crystal, space group, case, method, remark, result
Sr5Cu12HgSi6Se24, C2, -, DFT-r2SCAN, -, magnetization M 0.00 μB per atom
triclinic Bi₂Hf₃₁Ti₁₁O₈₈ (bismuth hafnium titanium oxide), "P1, No. 1", -, DFT-r2SCAN, -, magnetization M 0.00 μB per atom
triclinic Bi₂O₅S, "P1, No. 1", -, DFT-r2SCAN, -, ΔHf -1.31 eV/atom
Ti2Mo4CoAl, R-3m, (10-17) surface, DFT-r2SCAN, -, γ_surf 2.60 J/m²
tetragonal Li-Fe-Ir-Ga compound LiFe₂Ir₄Ga(101) surface, "I4₁/amd, No. 141", -, DFT-r2SCAN, -, work function φ 4.61 eV
trigonal ZrHfSc₁₀Mg₅Te₂₁Se₃, "P3m1, No. 156", no spin, r2SCAN+rVV10, -, ρ_calc 4.96 g/cm^3; cohesion energy 4.33 eV/atom
hexagonal Fe₆SiSb₃, "P6₃/m, No. 176", -, DFT-r2SCAN, -, modulus of rigidity 22 GPa; elastic modulus (E) 61 GPa
Ac4Ti3O12, R-3, -, DFT-r2SCAN, -, modulus of rigidity 76 GPa; elastic modulus (E) 197 GPa
monoclinic La₄O₄NF, "P2/m, No. 10", -, DFT-r2SCAN, -, bulk elastic modulus 107 GPa
monoclinic GaAl₄As₅ (gallium aluminum arsenide), "P2₁, No. 4", -, r2SCAN+rVV10, -, bulk elastic modulus 77 GPa
Ga2W3Mo3Te6, P-6, -, r2SCAN+rVV10, -, ρ_calc 8.54 g/cm^3; ΔE vs. competing phases 155 meV per atom; cohesion energy 4.70 eV/atom
tetragonal Ta₁₄W₂Sb (tantalum tungsten antimonide), "I4/mmm, No. 139", -, r2SCAN+rVV10, -, ΔHf -0.01 eV/atom
Ba2Ca2Sn3O10, Cmce, -, r2SCAN+rVV10, -, magnetization M 0.00 μB per atom
LuCu, Cmcm, (111) surface, DFT-r2SCAN, -, γ_surf 1.27 J/m²
ScNiAs, P-62m, -, DFT-r2SCAN, -, ρ_calc 6.51 g/cm^3; ΔE vs. competing phases 39 meV per atom; cohesion energy 4.90 eV/atom; DOS(EF) 0.27 per eV per atom
NaCoP, P4/nmm, -, DFT-r2SCAN, -, ΔHf -0.49 eV/atom
monoclinic ZnBiLaSrO₆, "P2₁, No. 4", point defect Li(Zn), "r2SCAN, against HSE06's band edges", -, donor ionization energy 1.74 eV; energy of the defect's acceptor level (E_VBM = 0) 0.66 eV; distance of the deepest charge transition level from the closer band edge 0.66 eV
hexagonal Ti₃Cr₂Ge₃ (titanium chromium germanide), "P6₃/mcm, No. 193", -, DFT-r2SCAN, -, average volume per atom 15.1 Å^3/atom
cubic MgSeO₃·3H₂O, "P2₁3, No. 198", -, DFT-r2SCAN, -, area-averaged γ of the equilibrium crystal shape (ECS) 0.25 J/m²; percentage of total facet area from the dominant form in the equilibrium morphology 100 %; flatness of the Wulff polyhedron 1; elongation of the Wulff polyhedron 1; Wadell sphericity of the Wulff polyhedron 0.90; 5 nm particle formation energy -1.286 eV/atom
monoclinic CsTeO₂F, "P2₁/c, No. 14", -, r2SCAN+rVV10, -, ΔHf -1.88 eV/atom
Mg2V2O7, C2/m, -, r2SCAN+U, -, modulus of rigidity 46 GPa; elastic modulus (E) 121 GPa
rhombohedral Ag₇Mo₄O₁₆ (silver molybdenum oxide), "R-3m, No. 166", -, DFT-r2SCAN, the magnetic order is undecided, largest atomic magnetic moment 0.09 Bohr magnetons; volume magnetization μ0M 0.03 T; magnitude of the spin polarization at the Fermi level 67 %; E(lowest non-FM order) − E(FM) 1 meV per magnetic atom
monoclinic Al₂Cu₂TeSe₃, "C2, No. 5", -, DFT-HSE06, -, calculated band gap Eg 2.12 eV
KLaCuH5, Ama2, -, DFT-r2SCAN, -, ΔHf -0.41 eV/atom